Simulation summary

| Crystal | Space group | Case | Method | Remark | Result |
|---|---|---|---|---|---|
| Pt1 S4 Ta1 | - | nanosheet | PBE | - | unit cell dimension a 3.535 Å; b-axis lattice constant 6.051 Å; mean distance to the closest neighbouring atom 2.438 Å; vertical distance between the top and bottom atoms 2.827 Å; shortest bond length from S to its first coordination sphere 2.433 Å; d<sub>max</sub> from S to its first coordination shell 2.492 Å |
| tetragonal Li2 Nb1 O6 Ta1 | I4mm | +1.5% biaxial strain in the (001) plane | HSE06@PBE | - | calculated lowest direct band-gap energy E<sub>dir</sub> 3.800 eV |
| trigonal Al1 B1 N2 | P3m1 | -3% biaxial strain in the (0001) plane, other dimensions held | PET-OMAD-S (machine-learned potential) | - | lowest optical phonon frequency at Γ (imaginary shown as negative) 147.3 cm⁻¹ |
| LiMgF2 | P4/mmm | at 10 GPa | LDA | - | density of states N(E) averaged over approximately E<sub>F</sub> ± 0.2 eV 0.203 states/eV per atom; mean Fermi velocity ⟨v<sub>F</sub>⟩ 4.630 10⁵ m/s |
| tetragonal Ba1 Mn2 O7 Y2 | I4/mmm | - | r2SCAN | - | calculated lowest unoccupied minus highest occupied band energy on the Brillouin-zone sampling grid (can exceed the band gap, 0 if smaller than 0.1 eV) 0.00 eV |
| Al3B2N3Sb2 | R3m | at 4 GPa | PBE | doubtful | density of states N(E) averaged over approximately E<sub>F</sub> ± 0.2 eV 0.186 states/eV per atom |
| K2AgFeF6 | Fm-3m | - | PBEsol | - | net magnetic moment μ 0.50 μB per atom |
| orthorhombic Au2 Ca3 Hg2 Sr3 | Amm2 | - | PET-OMAD-S (machine-learned potential) | without LO-TO splitting | highest phonon wavenumber at q = 0 (without LO–TO splitting) 164 cm⁻¹ |